Computed values

compound, case, functional, remark, result
orthorhombic (Pca2_1) HfO₂(001) ferroelectric capacitor with Ti-terminated TiN(111) electrodes at zero bias, "8 cation planes thick, rock-salt TiN strained to fit the film, abrupt single-domain model, polarization counted from cubic fluorite, with 1/2 O removed and 1/2 F added for each outermost cation at its top interface, polarized away from the top interface", r²SCAN+rVV10, not checked against measurements, out-of-plane zero-field polarization of the structure in the film's middle (counted from cubic fluorite) 53.9 μC/cm²; electric displacement field in the film's middle 53.8 μC/cm²; out-of-plane strain in the film's middle (relative to the bulk at the same in-plane lattice) -0.1 %; mean out-of-plane polar cation-anion offset in the bulk 0.29 Å
wurtzite Zn₀.₆₇Mg₀.₃₃O(0001) sandwiched between short-circuited Re(0001) electrodes, "8-cation-layer film, minority cations ordered in zigzag chains, hcp-Re electrodes strained to the film lattice, monodomain", r²SCAN+rVV10, "not checked against measurements; an interface reacted; a band edge is near the Fermi level in r2SCAN+rVV10, so carriers may spill into the film", out-of-plane zero-field polarization of the structure in the film's middle (counted from the layered hexagonal structure) 84.7 μC/cm²; electric displacement field in the film's middle 86.5 μC/cm²
tetragonal (P4mm) BaTiO₃(001) sandwiched between short-circuited Pt(001) electrodes, "17 cation planes thick, ending in TiO2, fcc Pt strained to fit the film, abrupt single-domain model, with Hf in place of all the outermost cations at its top interface, polarized toward the top interface, reached by spontaneous reversal from the opposite polarity", r²SCAN+rVV10, not checked against measurements, out-of-plane zero-field polarization of the structure in the film's middle 35.9 μC/cm²; electric displacement field in the film's middle 36.2 μC/cm²; out-of-plane strain in the film's middle (relative to the bulk at the same in-plane lattice) 0.2 %; mean out-of-plane polar cation-anion offset in the bulk 0.14 Å
"capacitor stack at 0 V (film: wurtzite Ga₀.₆₇Sc₀.₃₃N (0001), both electrodes: W-terminated WN (0001))", "8 cation layers, chemically ordered alloy with zigzag chains of the minority cation, NiAs-structured WN strained to fit the film, single ferroelectric domain", r²SCAN+rVV10, not checked against measurements; an interface reacted, out-of-plane zero-field polarization of the structure in the film's middle (counted from the layered hexagonal structure) 116.6 μC/cm²; electric displacement field in the film's middle 116.7 μC/cm²; out-of-plane strain in the film's middle (relative to the bulk at the same in-plane lattice) 0.2 %
orthorhombic (Pca2_1) Hf₀.₅Zr₀.₅O₂(001) ferroelectric capacitor with O-terminated IrO₂(100) electrodes at zero bias, "8 cation planes thick, ordered alloy, rutile IrO2 strained to fit the film, abrupt single-domain model, polarization counted from cubic fluorite, with 1/2 O removed for each outermost cation at its top interface, polarized toward the top interface", r²SCAN+rVV10, not checked against measurements; an electrode reconstructed; the film became distorted at an interface, out-of-plane zero-field polarization of the structure in the film's middle (counted from cubic fluorite) 32.0 μC/cm²; electric displacement field in the film's middle 27.1 μC/cm²; out-of-plane strain in the film's middle (relative to the bulk at the same in-plane lattice) 0.5 %
a shorted capacitor of wurtzite Al0.67Sc0.33N (0001) between Ti-ended TiN(111) electrodes, "8 cation planes thick, ordered alloy with zigzag chains of the rarer cation, rock-salt TiN strained to fit the film, abrupt single-domain model, with 1/3 H added for each outermost cation at its top interface, polarized away from the top interface", r²SCAN+rVV10, not checked against measurements; the electrode is strained by up to 5.6%, out-of-plane zero-field polarization of the structure in the film's middle (counted from the layered hexagonal structure) 112.6 μC/cm²; electric displacement field in the film's middle 115.6 μC/cm²; out-of-plane strain in the film's middle (relative to the bulk at the same in-plane lattice) 0.8 %
wurtzite-phase Al₀.₆₇Sc₀.₃₃N(0001) layer between two platinum (111) contacts held at the same potential, "8 cation planes thick, ordered alloy with zigzag chains of the rarer cation, fcc Pt strained to fit the film, single domain, with 1/3 F added for each outermost cation at its top interface, polarized toward the top interface", r²SCAN+rVV10, not checked against measurements, out-of-plane zero-field polarization of the structure in the film's middle (counted from the layered hexagonal structure) 100.8 μC/cm²; electric displacement field in the film's middle 98.4 μC/cm²; out-of-plane strain in the film's middle (relative to the bulk at the same in-plane lattice) -0.4 %; mean out-of-plane polar cation-anion offset in the bulk 0.50 Å
wurtzite-phase Al₀.₇₅Y₀.₂₅N(0001) layer between two tungsten (110) contacts held at the same potential, "8 cation planes, ordered alloy with the minority cation along zigzag chains, strained bcc W electrodes (film lattice), single ferroelectric domain", r²SCAN+rVV10, not checked against measurements; the electrode is strained by up to 5.4%; an interface reacted, out-of-plane zero-field polarization of the structure in the film's middle (counted from the layered hexagonal structure) 118.4 μC/cm²; electric displacement field in the film's middle 120.7 μC/cm²; out-of-plane strain in the film's middle (relative to the bulk at the same in-plane lattice) 0.2 %
tetragonal (P4mm) PbTiO₃(001) sandwiched between short-circuited Ir(001) electrodes, "film of 16 cation layers, bottom termination TiO₂, top termination PbO, face-centred cubic Ir electrodes matched to the film lattice, ideal abrupt interfaces, single-domain, P directed toward the bottom interface", r²SCAN+rVV10, "not checked against measurements; carriers spilled into the film in r2SCAN+rVV10, so barriers and fields reflect a pinned band edge, not the interface", out-of-plane zero-field polarization of the structure in the film's middle 70.1 μC/cm²; electric displacement field in the film's middle 67.7 μC/cm²
orthorhombic (Pca2_1) HfO₂(001) ferroelectric capacitor with N-terminated HfN(111) electrodes at zero bias, "monodomain film of 8 cation layers, rocksalt HfN electrodes strained to the film lattice, sharp interfaces, P relative to cubic fluorite", r²SCAN+rVV10, not checked against measurements; the electrode is strained by up to 5.8%; an electrode reconstructed, out-of-plane zero-field polarization of the structure in the film's middle (counted from cubic fluorite) 58.1 μC/cm²; electric displacement field in the film's middle 58.8 μC/cm²; out-of-plane strain in the film's middle (relative to the bulk at the same in-plane lattice) -0.6 %
wurtzite-phase AlN(0001) layer between two platinum (111) contacts held at the same potential, "8 cation planes thick, fcc Pt strained to fit the film, abrupt single-domain model, with 1 N added for each outermost cation at its top interface, polarized away from the top interface", r²SCAN+rVV10, not checked against measurements; an electrode reconstructed, out-of-plane zero-field polarization of the structure in the film's middle (counted from the layered hexagonal structure) 133.8 μC/cm²; electric displacement field in the film's middle 132.5 μC/cm²; out-of-plane strain in the film's middle (relative to the bulk at the same in-plane lattice) -0.1 %
tetragonal (P4mm) PbZr₀.₅Ti₀.₅O₃(001) sandwiched between short-circuited Ni(001) electrodes, "17 cation planes, (Zr,Ti)O₂-terminated ordered alloy, face-centred cubic Ni strained to fit the film, abrupt monodomain", r²SCAN+rVV10, "not checked against measurements; carriers spilled into the film in r2SCAN+rVV10, so barriers and fields reflect a pinned band edge, not the interface", out-of-plane zero-field polarization of the structure in the film's middle 71.7 μC/cm²; electric displacement field in the film's middle 68.9 μC/cm²
"Ru/o-Hf₀.₅Zr₀.₅O₂/Ru stack in short circuit ((111)-oriented Pca2_1 film, (0001)-oriented metal)", "6 cation planes thick, ordered alloy, hcp Ru strained to fit the film, abrupt single-domain model, polarization relative to cubic fluorite, Pt replacing the metal in the top electrode's first plane, P pointing toward the top interface", r²SCAN+rVV10, not checked against measurements, out-of-plane zero-field polarization of the structure in the film's middle (counted from cubic fluorite) 35.2 μC/cm²; electric displacement field in the film's middle 36.1 μC/cm²; out-of-plane strain in the film's middle (relative to the bulk at the same in-plane lattice) 0.0 %; mean out-of-plane polar cation-anion offset in the bulk 0.17 Å
short-circuited SrVO₃(001)/wurtzite GaN(0001)/SrVO₃(001) capacitor with VO₂-terminated electrodes, "8 cation layers thick, cubic perovskite SrVO₃ strained to match the film, single domain with abrupt interfaces", r²SCAN+rVV10, "not checked against measurements; an electrode reconstructed; a band edge is near the Fermi level in r2SCAN+rVV10, so carriers may spill into the film", out-of-plane zero-field polarization of the structure in the film's middle (counted from the layered hexagonal structure) 129.7 μC/cm²